DFT results

crystal & system & functional & remark & harmonic normal-mode frequency [cm^-1] \\
\hline
(101)-oriented alpha-cristobalite SiO2 with 4.9 Q3 Si-OH surface sites per nm² & loss peak (mostly the O-H stretch of weakly hydrogen-bonded OH bonded to Si; the lower in wavenumber of 2 such) in the infrared difference spectrum (after less before, reacting groups only, field normal to the surface, 20 cm-1 line width) of the step O-H* + RuCpEt(CO)2 → O-Ru(C5H5)(CO)2* + C2H6, simulation cell of 1.6 nm² & r2SCAN+rVV10 & such values missed their lab check in r2SCAN+rVV10; the product may have lower forms & 3696 \\